With WC, we obtain for cubic BaTiO3 in Pm-3m (+4.5% uniaxial strain along [001], other dimensions held) (remark: doubtful) a hole effective mass mh* harmonically averaged over directions of 1.225 m_e.
With LDA, we obtain for Zn5Hg2CdSe8 in Pm (on the lattice of CdHg2Zn5S8) a hole effective mass mh* harmonically averaged over directions of 0.191 m_e.
Calculations on Pb2STe in C2/m with PBEsol (remark: doubtful) yield a hole effective mass mh* harmonically averaged over directions of 0.115 m_e.
Calculations on Zn3MgSSe3 in Pm (+2% biaxial strain in the (001) plane) with LDA yield a hole effective mass mh* harmonically averaged over directions of 0.294 m_e, a strain energy Es of 3.746 meV atom⁻¹ and a mean in-plane stress (negative in compression) of 1.393 GPa.
With LDA, we obtain for GaInSSe in R3m (-1.5% uniaxial strain along [11-20]) a hole effective mass mh* harmonically averaged over directions of 0.243 m_e.
With r2SCAN, we obtain for TiHfPb2S6 in Pmm2 (at 6 GPa) a hole effective mass mh* harmonically averaged over directions of 0.621 m_e.
With LDA, we obtain for Al2Tl2SO3 in R-3m a hole effective mass mh* harmonically averaged over directions of 0.840 m_e.
Calculations on ordered Cd0.2Zn0.8Se in I-4m2 (-3% biaxial strain in the (100) plane, other dimensions held) with PBEsol yield a hole effective mass mh* harmonically averaged over directions of 0.225 m_e, a strain energy Es of 21.49 meV atom⁻¹ and a mean in-plane stress (negative in compression) of -4.961 GPa.
With PBEsol, we obtain for Ti2ScKO6 in Amm2 a hole effective mass mh* harmonically averaged over directions of 1.595 m_e.
Calculations on Zn2Cd4Se3Te3 in Cm (-3.6% uniaxial strain along [010]) with GLLB-SC yield a hole effective mass mh* harmonically averaged over directions of 0.219 m_e.
With mBJ, we obtain for Ta2LuYO8 in P2 a hole effective mass mh* harmonically averaged over directions of 3.572 m_e.
Calculations on In2Ba3O6 in I4/mmm with AM05 yield a hole effective mass mh* harmonically averaged over directions of 1.169 m_e.
Calculations on scandium aluminate (ScAlO3) in C2/m (+4.5% biaxial strain in the (001) plane) with LDA yield a hole effective mass mh* harmonically averaged over directions of 2.180 m_e.
With WC, we obtain for SnHfPb2O6 in P4/mmm (remark: doubtful) a hole effective mass mh* harmonically averaged over directions of 1.673 m_e.
With r2SCAN, we obtain for MgCdZnO3 in P21 (-3% biaxial strain in the (001) plane) (remark: doubtful) a hole effective mass mh* harmonically averaged over directions of 0.907 m_e.
Calculations on BiLiSCl2 in Cmcm with r2SCAN (remark: doubtful) yield a hole effective mass mh* harmonically averaged over directions of 1.150 m_e.